* Ti$_{3}$Pt$_{4}$ [No. 139], +1.6% uniaxial strain along [100]: PET-MAD-S 1.6 (machine-learned potential) elastic strain energy 0.328 meV/atom, axial stress under uniaxial loading (tensile positive) 0.430 GPa
* 4H-Ge [P63/mmc], -2.4% uniaxial strain along [11-20], other dimensions held: LDA elastic strain energy 5.758 meV/atom, axial stress under uniaxial loading (tensile positive) -3.540 GPa
* 2H-tungsten disulphide [No. 194], +6.75% shear strain between [0001] and [1-100]: GFN1-xTB (tight binding) (remark: doubtful: it relaxed to a cell whose proportions differ from the given one's by over 8%) elastic strain energy 2.304 meV/atom, τ$_{shear}$ 0.377 GPa
* Cs$_{2}$HgClBr$_{3}$ [No. 71], -1% biaxial strain in the (100) plane: LDA elastic strain energy 1.076 meV/atom, average of the two in-plane principal stresses (tension taken as positive) -0.495 GPa
* ordered Mg$_{0.5}$Zn$_{0.5}$S [No. 122], +3% uniaxial strain along [110]: MS1 elastic strain energy 4.216 meV/atom, axial stress under uniaxial loading (tensile positive) 2.208 GPa
* SnZrCl$_{6}$ [No. 148], +1.6% uniaxial strain along [0001]: PET-MAD-S 1.6 (machine-learned potential) elastic strain energy 0.504 meV/atom, axial stress under uniaxial loading (tensile positive) 0.357 GPa
* NiCu$_{3}$In$_{2}$ [No. 164], +2.4% biaxial strain in the (10-10) plane: BLYP (remark: doubtful) elastic strain energy 3.968 meV/atom
* In$_{5}$Ga$_{2}$Sb$_{3}$As$_{4}$ [No. 160], -2.4% uniaxial strain along [0001]: CHGNet 0.3.0 (machine-learned potential) elastic strain energy 1.057 meV/atom, axial stress under uniaxial loading (tensile positive) -0.451 GPa